Calculated properties

gaseous GaCl2(hfac), name: dichloro(hexafluoroacetylacetonato)gallium
functional: ωB97X-D3(BJ)
Ga-Cl distance (center to ligand): 2.118 Å
Ga-O distance (center to ligand): 1.921 Å
Cl-Ga-Cl angle: 123 degrees
Cl-Ga-O angle: 109 degrees
O-Ga-O angle: 94 degrees